1. gas-phase dissociative electron attachment e⁻ + c-C4F8 → c-C4F7 + F⁻, parent molecule: octafluorocyclobutane: r2SCAN-D4//ωB97X-D3(BJ) (remark: not checked against measurements) thermochemical threshold E_th(0 K) 1.41 eV
2. surface reaction SiClN(C(CH3)(NCH(CH3)2))(CH(CH3)2)(ads) → iPr-amd(ads) + SiCl(ads) on the Co/Si termination of CoSi2(110), iPr-amd: N,N'-diisopropylacetamidinate: r2SCAN+rVV10//rev-vdW-DF2 (remark: the same calculation in rev-vdW-DF2 missed its lab check; no saddle, as the path falls straight to the products) peak energy of the proposed reaction pathway with respect to the adsorbed reactant 0.38 eV
3. Cl atom loss from gaseous IrCl2(NH2) to form IrCl(NH2): r2SCAN-D4//ωB97X-D3(BJ) (remark: not checked against measurements; includes a large, rough spin-orbit shift; a ground state's spin is unsure) bond dissociation energy (BDE) at 0 K 3.28 eV
4. threefold-coordinated C atom (Si_3≡C•) near the interface of SiO2 on polar 4H-SiC faces, 0.8 Å into the 4H-SiC from interface 2, the C face, (000-1), of 4H-SiC against SiO2, total charge +1, reaction: among the atoms of C-H + H on an anion, a step that breaks C-H and C-H and forms H-H: r2SCAN meta-GGA (remark: one path at one site in one model; the same calculation in HSE06 missed its lab check) energy of the initial state relative to the neutral dangling bond alone, H2 in the gas and a hole at the valence edge of 4H-SiC -1.34 eV